First-principles data

- Nb5Mo5Si6 in Cm, (001) surface: r2SCAN surface formation energy 2.55 J/m^2
- AgCu2NbSe4 in P-42m: HSE06 magnetization M 0.00 μB/atom
- CaCu4Si3 in P4/mmm: r2SCAN shear elastic modulus 52 GPa, Young modulus 134 GPa
- CrTa11N12 in C2: r2SCAN largest atomic magnetic moment 1.85 Bohr magnetons, magnetic polarization J 0.05 T, magnitude of the spin polarisation of the Fermi-level density of states 40 %, E(lowest non-FM order) − E(FM) 5 meV per magnetic atom
- Cs3LaI6 in P42/m: r2SCAN formation energy from the elements -1.82 eV per atom
- SrMg2As2 in P-3m1: r²SCAN+rVV10 density 3.83 g/cm^3, decomposition energy (negative if stable) -130 meV/atom, cohesive energy E_c 3.50 eV per atom
- ZrSnTe in P4/nmm, (001) facet: r2SCAN adsorption energy of the undissociated H2O molecule with the r²SCAN meta-GGA -0.62 eV
- ZrPtGa in Pnma, (100) facet: r2SCAN surface formation energy 1.73 J/m^2
- Zr4AlGe7 in I-4m2, (001) surface: RPBE (remark: on the first side of (001), O next to Zr, H to Ge) RPBE dissociative adsorption energy of H2O (adjacent fragments) 0.27 eV
- Ca3AsP2 in P-62m: r²SCAN+rVV10 magnetization M 0.00 μB/atom
- Sc2CSb in P63/mmc, (20-23) facet: r2SCAN surface formation energy 1.25 J/m^2
- Heusler Co2NbAl: r²SCAN+rVV10 atomic volume 13.0 Å³/atom